Simulation summary

We ran MACE-MPA-0 (machine-learned potential) on AgLiTa2O6 (R3) and found that its mean atomic volume is 11.9 Å³ per atom.